First-principles data

Q: What does LDA give for L12 Au3Li(111) surface (thickness t = 11.5 Å) (remark: doubtful)?
A: The density of states within about 0.2 eV of the Fermi level is 0.396 states/eV per atom.

Q: What does PBE give for tetragonal intermetallic La2AuZn(110) surface in P4/mmm (thickness t = 5.4 Å)?
A: The mean distance to the nearest neighbour is 3.049 Å, the distance between the film's outermost nuclei is 2.838 Å and the shortest distance between two atoms is 3.030 Å.

Q: What does PET-MAD-S 1.6 (machine-learned potential) give for the (11-20) surface plane of trigonal indium aluminum antimonide (InAl2Sb3) in P3m1 (thickness t = 6.7 Å)?
A: The surface energy is 0.6 J/m2.

Q: What does PBE give for monoclinic zirconium tantalum carbide (ZrTa5C6) in C2/m?
A: The lattice constant a is 10.08 Å, the lattice constant b is 4.513 Å, the lattice constant c is 6.380 Å, the density is 12.88 g/cm³, the mean distance to the nearest neighbour is 2.238 Å and the β of the conventional cell is 108.4 °.